| formula | case | method | r(P-Ge), bond formed, in the product geometry [Å] |
|---|---|---|---|
| (111) face of germanium capped with chlorine atoms | reaction P(SiH3)3(g) + Cl* → P(SiH3)2* + SiH3Cl(g) (exchange with a surface group; the two bonds swap partners) at a surface Ge atom, 1.25 nm² supercell | r2SCAN+rVV10 | 2.34 |